Calculated properties

[r2SCAN+rVV10] ordered Rb₂.₅Na₀.₅I₂ [No. 87]: D_calc = 3.05 g/cm³, E_coh = 2.40 eV atom⁻¹
[DFT-PBE] Cs2TaSbTe2 [Cmcm]: D_calc = 4.29 g/cm³, energy relative to competing phases = 161 meV/atom, E_coh = 3.36 eV atom⁻¹
[DFT-r2SCAN] Sn₃TlAuK₄ [No. 1]: D_calc = 3.85 g/cm³, energy relative to competing phases = 68 meV/atom, E_coh = 2.37 eV atom⁻¹
[r2SCAN+rVV10] Lu3O3(BO3) [C2/m]: D_calc = 8.82 g/cm³, energy relative to competing phases = 58 meV/atom, E_coh = 7.31 eV atom⁻¹
[DFT-r2SCAN] MnLaGe [No. 129]: D_calc = 6.45 g/cm³, E_coh = 4.36 eV atom⁻¹
[DFT-r2SCAN] FeCrP₂ [No. 31]: D_calc = 5.71 g/cm³, energy relative to competing phases = 55 meV/atom, E_coh = 4.19 eV atom⁻¹, density of states at the Fermi level = 0.33 per eV per atom
[r2SCAN+rVV10] SrMnSn [P4/nmm]: D_calc = 5.24 g/cm³, energy relative to competing phases = -7 meV/atom, E_coh = 3.51 eV atom⁻¹
[DFT-r2SCAN] Ni₄KSe₄ [No. 65]: D_calc = 4.88 g/cm³, energy relative to competing phases = 40 meV/atom, E_coh = 3.77 eV atom⁻¹, density of states at the Fermi level = 0.62 per eV per atom
[r2SCAN+U] CrFe₂O₄ [No. 36]: D_calc = 5.55 g/cm³, energy relative to competing phases = 101 meV/atom
[DFT-r2SCAN] Ba3SrTi2Re2O12 [P4/mmm]: D_calc = 7.55 g/cm³, energy relative to competing phases = 13 meV/atom, E_coh = 6.20 eV atom⁻¹, density of states at the Fermi level = 0.04 per eV per atom
[DFT-r2SCAN] Be2OF2 [P-6m2]: D_calc = 2.75 g/cm³, energy relative to competing phases = 76 meV/atom, E_coh = 5.63 eV atom⁻¹
[DFT-r2SCAN] SnSrK₂I₆ [No. 10]: D_calc = 3.23 g/cm³, energy relative to competing phases = 82 meV/atom, E_coh = 2.78 eV atom⁻¹
[DFT-PBE] cubic perovskite CaCsCl₃: D_calc = 2.84 g/cm³, energy relative to competing phases = -15 meV/atom, E_coh = 3.71 eV atom⁻¹; vs measured: density = 2.9 g/cm³
[DFT-r2SCAN] Co₂LuGeSi [No. 129]: D_calc = 9.05 g/cm³, E_coh = 5.09 eV atom⁻¹, density of states at the Fermi level = 0.43 per eV per atom
[r2SCAN+rVV10] Cs2Ag2HfTe4 [C222]: D_calc = 5.98 g/cm³, energy relative to competing phases = -30 meV/atom, E_coh = 3.64 eV atom⁻¹
[DFT-r2SCAN] Pd4Zn3Al [P4/mmm]: D_calc = 9.61 g/cm³, energy relative to competing phases = 7 meV/atom, E_coh = 3.72 eV atom⁻¹, density of states at the Fermi level = 0.29 per eV per atom